ordered InAs₀.₂P₀.₆Sb₀.₂ (space group P1)
functional: DFT-HSE06
remark: doubtful: it includes the strain energy of another functional's geometry
energy of mixing from In5As4Sb and In5P4Sb in the I-4 structure: 1.174 meV/atom